{"formula": "chlorine substituting for scandium at the coincidence interface of Al3Sc(111) with Si-terminated zinc-blende (3C) SiC(111)", "case": "one solute atom per 1.16 nm², matched at 4:13 surface cells, rotated by 13.9°, SiC strained by 4.1% and 4.1%", "xc": "RPBE", "remark": "not checked against measurements; an idealized interface, with no sites tried inside the SiC", "ΔE_seg for the lowest-energy segregation site, bulk Al3Sc substitutional reference (negative = attractive) [eV]": -1.94}
{"formula": "substitutional Zn on the Al site at the Σ5 (310)[001] symmetric tilt grain boundary in L1₂-ordered Al3Sc", "case": "one solute atom per 1.06 nm²", "xc": "DFT-r2SCAN", "remark": "not checked against measurements", "ΔE_seg for the lowest-energy segregation site, bulk Al3Sc substitutional reference (negative = attractive) [eV]": -0.27}
{"formula": "Sc-site Mn at the commensurate Al3Sc(111)/TiN(111) heterointerface, N-terminated on the TiN side", "case": "one solute atom per 0.87 nm², matched at 1:4 surface cells, rotated by 0°, TiN strained by -3.4% and -3.4%", "xc": "RPBE", "remark": "not checked against measurements; an idealized interface, with no sites tried inside the TiN", "ΔE_seg for the lowest-energy segregation site, bulk Al3Sc substitutional reference (negative = attractive) [eV]": -0.22}